Computed values

## hcp Au
MS2 results
density of states within about 0.4 eV of the Fermi level: 0.298 states/eV per atom